Calculated properties

| Crystal | System | Functional | Remark | Result |
|---|---|---|---|---|
| Mo(NH3)Cl4* → MoCl4* + NH3* on the Mo/N-terminated β-Mo2N(001) surface | - | optB88-vdW//rev-vdW-DF2 | this method puts whole depositions too far uphill; the program warned about an electronic state | reaction energy (each species adsorbed separately) -0.28 eV |
| a-SiO2 slab with 4.1 surface OH per nm² | reaction [C4H9O3P]H* + MoO2Cl2 → [C4H9O3P]MoO2Cl* + HCl at a full inhibitor layer of butylphosphonic acid (bound by BuPO3H2 + OH* → PC4H10O3* + H2O; 3.4 per nm²), cell footprint 1.45 nm² | rev-vdW-DF2//r2SCAN+rVV10 | not checked against measurements; a chelated product may be lower; one patch of a glass that a learned potential made; the slab has a lower form | reaction energy (from the separated reactants to the adsorbed products) -0.24 eV; reaction energy (from the separated reactants to the separated products) -0.15 eV |